Cu Σ13(320) CSL boundary / DFT-r2SCAN / grain boundary excess volume: 0.282 Å / area-specific resistance: 0.121 fΩ m²
Σ5(100) twist grain boundary in Cu with substitutional O at the compressed site / DFT-r2SCAN / grain boundary excess volume: 0.666 Å / area-specific resistance: 0.502 fΩ m²
vacancy-containing (11$\bar{2}$1) grain boundary in ruthenium (expanded site and compressed site both vacant) / DFT-r2SCAN / grain boundary excess volume: 0.0559 Å / area-specific resistance: 0.41 fΩ m²
Σ13(320) GB in Cu with C_i (site 2) + S_Cu (roomy site) / DFT-r2SCAN / grain boundary excess volume: 1.13 Å / area-specific resistance: 0.955 fΩ m²
a Σ13(510) grain boundary in Cu with S for its roomy atom / DFT-r2SCAN / grain boundary excess volume: 0.800 Å / area-specific resistance: 0.557 fΩ m²
(21$\bar{3}$0) grain boundary in ruthenium with oxygen replacing the host atom at the more open site / DFT-r2SCAN / grain boundary excess volume: 0.851 Å / area-specific resistance: 0.697 fΩ m²
Σ5(310) Mo grain boundary with O at interstitial sites 1 and 3 and C at the tight substitutional site / DFT-r2SCAN / grain boundary excess volume: 1.84 Å / area-specific resistance: 1.968 fΩ m²
O-doped Mo Σ3(111) GB (substitution at the open site) / DFT-r2SCAN / grain boundary excess volume: 0.454 Å / area-specific resistance: 0.912 fΩ m²
Ir Σ3(111) grain boundary with N at interstitial site 1 (2-fold supercell) / DFT-r2SCAN / grain boundary excess volume: 0.806 Å / area-specific resistance: 0.834 fΩ m²